Task: estimate the r²SCAN result for ZnBeGeSiN4 (010) in Pc.
Answer: surface energy 2.02 J/m²

Q: What does r2SCAN+rVV10 give for ZnGa2GeAs4 (110) in I-42m?
A: The surface energy is 0.86 J/m².

Task: estimate the r²SCAN result for Cu5CdV2O12 (111) in Pn-3.
Answer: surface energy 0.90 J/m²

Q: What does r2SCAN+rVV10 give for Mg4As2Te (210) in Fd-3m?
A: The surface energy is 0.86 J/m².

Q: What does r²SCAN give for ZnGaF5 (001) in C2/c?
A: The surface energy is 0.43 J/m².

Q: What does r2SCAN+rVV10 give for the (011) surface of NaGaO2 in Pna21?
A: The surface energy is 1.37 J/m².

Q: What does r²SCAN give for Ni5Pd7 (20-1) in C2/m?
A: The surface energy is 1.67 J/m².

Task: estimate the r2SCAN+rVV10 result for Cs7Ca2H11 (30-1) in C2/m (remark: perhaps lowered by a distortion).
Answer: surface energy 0.28 J/m²

Task: estimate the r2SCAN+rVV10 result for LiSr4BiTe3 (103) in Pmmn.
Answer: surface energy 0.62 J/m²

Task: estimate the r2SCAN+U+rVV10 result for PbBiMn2AlO8 (31-1) in Cm (remark: may be polar).
Answer: surface energy 1.02 J/m²

Task: estimate the r²SCAN result for half-Heusler ScAuPb (210) (remark: may be polar).
Answer: surface energy 1.20 J/m²

Q: What does r²SCAN give for the (111) surface of NiPtSi2 in Pmn21 (no spin)?
A: The surface energy is 1.53 J/m².

Task: estimate the r²SCAN result for Zr5Ta4C5N4 (001) in I4/mmm.
Answer: surface energy 1.72 J/m²

Task: estimate the r²SCAN result for NaLaSb2O7 (112) in Imma.
Answer: surface energy 1.36 J/m²

Task: estimate the r²SCAN result for Cr2VBO6 (001) in P-1.
Answer: surface energy 1.73 J/m²

Task: estimate the r²SCAN result for Ga2SbP (101) in I-42d.
Answer: surface energy 0.88 J/m²